First-principles data

H$_2$O$_2$ + GeH$_2$(OH)(SiH$_3$) reaction yielding H$_2$O + GeH(OH)$_2$(SiH$_3$) in water, undissociated solutes at 1 mol L⁻¹ in pure water, no explicit solvent molecules / ωB97M-V/C-PCM//B3LYP-D4 (remark: checked against only a few measurements) / Gibbs energy of reaction at 25 °C: -369.8 kJ/mol
H$_2$O + SiCl(OH)(OSiH$_3$)$_2$ reaction yielding HCl + Si(OH)$_2$(OSiH$_3$)$_2$ in water, undissociated solutes at 1 mol L⁻¹ in pure water, no explicit solvent molecules / LC-ωPBE-D3(BJ)/SMD//B3LYP-D4 (remark: checked against only a few measurements) / Gibbs energy of reaction at 25 °C: -10.6 kJ/mol
the aqueous reaction H2O2 + Ti(OH)3(OSi(OH)3) → Ti(OH)3(OOH) + Si(OH)4, undissociated molecules at 1 mol/L in pure water, no explicit solvent / r²SCAN-D4/SMD//B3LYP-D4 (remark: checked against only a few measurements) / Gibbs energy of reaction at 25 °C: -6.1 kJ/mol
H$_2$O$_2$ + Ge(SiH$_3$)$_3$(SiH$_2$OH) reaction yielding H$_2$O + Ge(SiH$_3$)$_3$(OSiH$_2$OH) in water, undissociated solutes at 1 mol L⁻¹ in pure water, no explicit solvent molecules / r²SCAN-D4/SMD//B3LYP-D4 (remark: checked against only a few measurements) / Gibbs energy of reaction at 25 °C: -422.9 kJ/mol